DFT results

Calculations on In₇P₃As₃Sb (Imm2, #44) with AM05 (remark: doubtful: it includes the strain energy of another functional's geometry) yield an enthalpy of formation of -0.2 eV/atom. Calculations on InGeTe3 (P-31m) (-0.5% biaxial strain in the (0001) plane) with r²SCAN+rVV10 yield a strain perpendicular to the (0001) plane of 0.381 %. Calculations on PbHg₂SeTe₂ (I4/mmm, #139) with DFT-r2SCAN yield an enthalpy of formation of -0.2 eV/atom. Calculations on PtPd₂Sn (P4/mmm, #123) with DFT-HSE06 yield a D(E) averaged from about 0.4 eV below to about 0.4 eV above E_F of 0.221 states/eV per atom.